Computed values

GaAl (space group Aem2), (100) surface, 4.6 Å film
functional: DFT-PBEsol
work function: 4.43 eV

cubic strontium boride (SrB6) (space group Pm-3m, cubic), (110) face, 14.8-Å-thick slab
functional: DFT-PBE
remark: doubtful: the cell isn't fully relaxed
work function: 4.79 eV
observed: SrB6 (Pm-3m): work function = 2.67 eV (Richardson constant 0.14 A/cm2K2)

Cu3Sn intermetallic, (0001) film, ~9 Å thick, outermost Sn replaced by Rh
functional: PW91
work function: 4.79 eV

rhombohedral zirconium nitride (Zr3N2) (space group R-3c, rhombohedral), (0001) face, 5.2-Å-thick slab
functional: DFT-PBE
work function: 4.44 eV